Simulation summary

crystal, symmetry, system, method, result
CoTe, P63/mmc, -0.75% biaxial strain in the (0001) plane, MACE-MPA-0 (machine-learned potential), volume per atom 17 Å3/atom
Zn5S3Se2, "R3m, No. 160", -, DFT (PBE), volume per atom 22 Å3/atom
InGaP2, "P3m1, No. 156", -, PW91, volume per atom 24 Å3/atom
lithium gallium disulfide (LiGaS2), "P-3m1, No. 164", under biaxial strain of -3% in the (0001) plane, PET-OMAD-S+D3(BJ) (machine-learned potential), energy difference ΔE with respect to the unstrained lattice 19.23 meV atom⁻¹; ⟨σ_∥⟩ (tension positive) -7.045 GPa